Computed values

Formula, System, Theory, "Mean lateral stress (at the highest normal stress, tension positive) [GPa]", Shear stress on the boundary plane (at the highest normal stress) [GPa]
interstitial P at the Σ7 (321)[-111] symmetric tilt grain boundary in bcc W, "one P atom per 0.38 nm² of boundary, pulled along its normal at 0 K with the lateral lattice held, 60-site bicrystal 5.5 Å across at its narrowest with boundaries 13 Å apart", r²SCAN, 16.8, 0.0